Simulation summary

With r2SCAN+rVV10, we obtain for orthorhombic intermetallic LaPtNi2Pd2 (#65) an electronic DOS in a window of about ±0.4 eV centered on the Fermi energy of 0.885 states/eV per atom and an energy of mixing ΔE_mix (reference states: LaPtPd4 and LaPtNi4, both in space group Cmmm) of 30.69 meV/atom.
With DFT (PBEsol), we obtain for the (110) surface of LaYRuCu (F-43m) (9.8 Å film) a specific surface energy of 1.0 J/m².
Calculations on a free-standing 2D crystal of monoclinic Ga2TeSe (#12) (1L nanosheet) with HSE06+D3(BJ) yield an electron affinity (EA) of 3.7 eV.
Calculations on orthorhombic iridium silicide (Ir2Si) (#62) with N12 yield an electronic DOS in a window of about ±0.4 eV centered on the Fermi energy of 0.519 states/eV per atom.
With hybrid DFT (HSE06), we obtain for zinc on the aluminum site (Zn_Al) in tetragonal platinum aluminum silicide (Pt5AlSi) (#123) (1 of 4 replaced) (remark: doubtful) a substitution energy E_sub of 1.7 eV.
With MACE-MPA-0 (machine-learned potential), we obtain for a neutral zinc-on-magnesium antisite defect (Zn_Mg) (site 2 of 2) in trigonal magnesium mercury zinc telluride (Mg2HgZn3Te6) (#156) (relative to the pure elements, supercell of 36 atoms) an energy of formation of 0.8 eV.
Calculations on silver on the yttrium site (Ag_Y) in ThSi2-type yttrium disilicide (1 of 18 replaced) with DFT (PBEsol) yield a substitution energy E_sub of 3.9 eV.
With DFT (PBEsol), we obtain for orthorhombic copper germanium sulfide (#44) an electronic DOS in a window of about ±0.4 eV centered on the Fermi energy of 0.138 states/eV per atom.